DFT results

1. Hf2InGa2N5 [R-3m]: DFT (r2SCAN) (remark: doubtful: it includes the strain energy of another functional's geometry) heat of formation -0.87 eV/atom